compound & system & method & remark & In 3d XPS binding energy shift vs. the mean over In atoms in the defect-free film [eV] \\
\hline
amorphous phase of InGaZnO$_4$ (3 K/ps quench) & In atom (neighbours O at 2.07, 2.11 and 2.18 Å; H at 1.70 Å; nearest metal Ga at 3.32 Å; 1.7 Å from the defect) at interstitial H (charge -1; as H on metal; nearest metals In at 1.7 Å, Zn at 2.5 Å, Ga at 2.7 Å, Ga at 2.7 Å and Ga at 3.6 Å) & r2SCAN ΔSCF & not checked against measurements; a learned potential made the glass; usually not the lowest form at this charge; includes a lasting rearrangement of the glass; without the cell's charged background, about 0.2 eV higher per unit of positive charge & 0.55 \\